{"formula": "tetragonal GaYO2Se", "sg": "P4mm", "xc": "SevenNet-0 (machine-learned potential)", "lowest Γ-point phonon frequency excluding acoustic modes (imaginary reported as negative) [cm⁻¹]": 95.00}
{"formula": "hexagonal Al3Cu2Ca", "sg": "P6/mmm", "xc": "PET-OMAD-S (machine-learned potential)", "lowest Γ-point phonon frequency excluding acoustic modes (imaginary reported as negative) [cm⁻¹]": 111.5}
{"formula": "CdZn3SiO6", "sg": "R3m", "xc": "SevenNet-0+D3(BJ) (machine-learned potential)", "lowest Γ-point phonon frequency excluding acoustic modes (imaginary reported as negative) [cm⁻¹]": 35.40}
{"formula": "trigonal Nb3ZrC2P2", "sg": "P3m1", "xc": "r²SCAN", "lowest Γ-point phonon frequency excluding acoustic modes (imaginary reported as negative) [cm⁻¹]": 122.3}
{"formula": "monoclinic TiHfS6", "sg": "Pm", "xc": "r2SCAN+D3(BJ)", "lowest Γ-point phonon frequency excluding acoustic modes (imaginary reported as negative) [cm⁻¹]": 76.70}
{"formula": "tetragonal Au6PdCd", "sg": "I4/mmm", "case": "at 2 GPa", "xc": "PET-OMat-S (machine-learned potential)", "lowest Γ-point phonon frequency excluding acoustic modes (imaginary reported as negative) [cm⁻¹]": 50.29}
{"formula": "orthorhombic GaYLaGe", "sg": "Amm2", "xc": "PBEsol", "lowest Γ-point phonon frequency excluding acoustic modes (imaginary reported as negative) [cm⁻¹]": 97.33, "electron-phonon coupling strength λ": 0.458, "electron mean free path at 300 K [nm]": 3.072}
{"formula": "HfSnS2Te2", "sg": "P3m1", "xc": "rVV10", "lowest Γ-point phonon frequency excluding acoustic modes (imaginary reported as negative) [cm⁻¹]": 14.78}